| compound | system | method | remark | ω_harm (lowest mode of the band) [1/cm] | max. harmonic freq. in the band [1/cm] |
|---|---|---|---|---|---|
| Q³ α-cristobalite SiO2(101) surface (4.9 SiOH nm⁻²) | band of the bend of CH bonded to two C and Hf (mixed with the C-C stretch of CH bonded to two C and Hf; the highest in wavenumber of 6 such; 2 modes per cell) at the reacting site after the step O-H* + HfCp(NMe2)3 → O-Hf(C5H5)(NMe2)2* + HNMe2, in-plane cell area of 1.6 nm² | r2SCAN+rVV10 | such values missed their lab check in r2SCAN+rVV10; the product may have lower forms | 1462 | 1469 |
| Si(100)-(2×1), with one H on each dimer atom | band of the rock of CH3 bonded to N (the 3rd highest in wavenumber of 3 such; 4 modes per cell) at the reacting site after the step Si-H* + HfCp(NMe2)3 → Si-Hf(C5H5)(NMe2)2* + HNMe2, 1.2 nm² cell | r2SCAN+rVV10 | the product may have lower forms | 1072 | 1091 |